DFT results

According to DFT-PBE, a sheet of GaSe has an ionization potential of 5.80 eV.

At the DFT-PBE level, In4Al2P3Sb3 (Cm, #8) shows a volume of 28.9 Å³ per atom.

At the PBE+D3(BJ) level, In2S3 (indium sulfide) (R-3m, #166) shows a theoretical band gap of 0.51 eV. As measured, In2S3 (β, I41/amd) has a band gap of 2.0 eV.

At the AM05 level, Mg3Ag2P2S (P4/mmm, #123) shows a volume of 17.9 Å³ per atom.